Computed values

r2SCAN+rVV10 gives a Hf adatom on Zn(0001) a minimum adatom–Zn distance at the TS of the lowest-barrier hop of 2.66 angstrom, a height h at the TS of the most favorable hop, above the top atom of the clean surface of 2.07 angstrom, a q_Bader(TS), lowest-barrier hop of 0.72 e and a size of the adatom's Hirshfeld spin moment at the activated state of the easiest hop of 1.14 Bohr magnetons.